r²SCAN gives a dilute Al dopant in Y₂BiO₂ (I4/mmm, tetragonal) (remark: it replaces Y) a solution energy at the solubility limit of 1.13 eV and a solute misfit volume of -7.3 Å³ per solute atom.

r²SCAN predicts that the (010) surface of Ba₅SrAu₅ (C2/m, monoclinic) (Ba₅SrAu₅-terminated, with Ba₅SrAu₅ beneath) has a surface energy per unit area of 0.4 J m⁻².

r²SCAN gives a neutral O monovacancy in TiV₂O₇ (Pa3̄, cubic) (under oxygen-rich conditions, 24d position at fractional coordinates 0.06, 0.69, 0.4) an unrelaxed defect formation energy of 5.27 eV.

HSE gives a substitutional W impurity at the Hf site next to a substitutional Sr impurity at the Hf site in monoclinic HfO₂ (P2₁/c, monoclinic) (remark: the host may rearrange around Sr_Hf–W_Hf(+2)) a metastable (2+/1+) CTL above the VBM of 0.85 eV and a metastable (2+/1+) CTL below the CBM of 4.83 eV.

PBE0 predicts that a substitutional Y impurity at the Al site in sapphire (Al₂O₃) (remark: at or just beyond a band edge in HSE06) has a (0/1−) CTL above the VBM of 8.76 eV and a (0/1−) CTL below the CBM of 0.10 eV.

r²SCAN predicts that Zn₃InGaO₆ (R3m, rhombohedral) has a mean atomic volume of 12 A^3/atom.

r²SCAN predicts that the (011) surface of ZnMnHfS4 (Imma) (ending in half a plane of S over S) has a vacuum work function of 6.3 eV.

r2SCAN+rVV10 with HSE06 band edges gives a Se monovacancy in ordered MgTe₀.₂₅Se₀.₇₅ (R3m, rhombohedral) (Wyckoff position 3a at (0, 0, 0.55), chemical potentials most favourable to the defect) (remark: further charges may be stable) a ΔHf (EF = E_VBM + Eg/2) of 1.71 eV.